Computed values

Within HSE06, a substitutional gallium impurity at the silicon site in Co3Si in P63/mmc (1 in every 6 substituted) (remark: doubtful: it includes the strain energy of another functional's geometry) is found to have a substitution energy of -9.22 eV.

Within r2SCAN, a substitutional silver impurity at the palladium site (next to 8 Pd and 4 Ta) in TaPd7 in C2/m (1 in every 28 substituted) (remark: doubtful) is found to have a substitution energy of 1.13 eV.

Within r2SCAN, a substitutional zinc impurity at the silicon site in Mn2Ni3Si in P63/mmc (1 in every 6 substituted) is found to have a substitution energy of 1.50 eV.

Within PET-OMat-S (machine-learned potential), Pb substituting for Al in Zr3CuAl3Si2 in P31m (1 in 9) is found to have a substitution energy of 2.29 eV.

A substitutional manganese impurity at the zirconium site (next to 2 Nb and 6 Rh) in Zr6NbRh5 in C2/m (1 in every 12 substituted) was studied in optB88-vdW (remark: doubtful: it includes the strain energy of another functional's geometry), where its substitution energy equals 1.21 eV.

Within HSE06, Nb substituting for Mn in MnSn2 in I4/mcm (1 in 8) (remark: doubtful: it includes the strain energy of another functional's geometry) is found to have a substitution energy of -0.41 eV.

A substitutional beryllium impurity at the platinum site in fluorite-type PtSn2 (1 in every 8 substituted) was studied in HSE06, where its substitution energy equals 2.65 eV.

A substitutional lead impurity at the indium site in InGaAl4Sb6 in Pm (1 in every 4 substituted) was studied in MACE-MPA-0+D3(BJ) (machine-learned potential), where its substitution energy equals 0.70 eV.

Within HSE06, Na substituting for Zr (7-fold site) in Zr5InPb3 in P63/mcm (1 in 20) is found to have a substitution energy of 1.52 eV.

A substitutional silicon impurity at the gallium site in Ga2AlAs3 in I-4m2 (biaxial ε_∥ = -1.2% on (001), doping level 1/10) was studied in SevenNet-0 (machine-learned potential), where its substitution energy equals 0.65 eV.

Within HSE06, a substitutional hafnium impurity at the niobium site in Nb2CSi in P63/mmc (1 in every 16 substituted) is found to have a substitution energy of -0.20 eV.

A substitutional cadmium impurity at the tin site (site 5 of 5) in Zr4NbNi5Sn5 in R3m (1 in every 15 substituted) was studied in r2SCAN+SOC (remark: doubtful: it includes the strain energy of another functional's geometry), where its substitution energy equals 1.45 eV.

Zn substituting for Ni in Cr3Ni in Pm-3n (1 in 8) was studied in HSE06 (remark: doubtful: the cells may differ in a second way, such as a distortion that only some of them made, so their differences needn't come from the stated change), where its substitution energy equals -0.15 eV.

A substitutional arsenic impurity at the tellurium site (6-fold site) in BaCaMnTe3 in Cmcm (1 in every 18 substituted) was studied in WC (remark: not the ground state; doubtful: it includes the strain energy of another functional's geometry), where its substitution energy equals 0.90 eV.

Y substituting for Dy in DyNi2P2 in I4/mmm (1 in 5) was studied in PBEsol, where its substitution energy equals -0.31 eV.

Within MACE-MPA-0 (machine-learned potential), Pt substituting for Ni (site 2 of 3) in Fe2Pd3Ni3 in Pmmm (1 in 12) is found to have a substitution energy of -0.31 eV.